DFT results

formula & space group & system & theory & remark & result \\
\hline
Cd2PbAs4 & Pnma & - & DFT (r2SCAN) & - & bulk modulus B0 43 GPa \\
Nd8Cr7RhO24 & P-1 & (02-3) surface & r2SCAN+U & 4f levels left out & ionization potential 5.0 eV \\